formula, theory, remark, result
"film of trigonal Pr₂O₂S(0001) on cubic Si(111), lattice match 2", r²SCAN+rVV10 with HSE06 band edges, 4f levels left out, valence band lineup (Pr₂O₂S measured from Si) -2.25 eV; conduction band lineup (Pr₂O₂S measured from Si) 0.512 eV
In0.5625Al0.4375P/In0.75Ga0.25P on GaAs(001), HSE06+SOC, -, conduction band lineup (In₀.₇₅Ga₀.₂₅P measured from In₀.₅₆₂₅Al₀.₄₃₇₅P) -0.296 eV; valence band lineup (In₀.₅₆₂₅Al₀.₄₃₇₅P measured from In₀.₇₅Ga₀.₂₅P) -0.292 eV; calculated bandgap of In₀.₅₆₂₅Al₀.₄₃₇₅P 2.20 eV; calculated bandgap of In₀.₇₅Ga₀.₂₅P 1.61 eV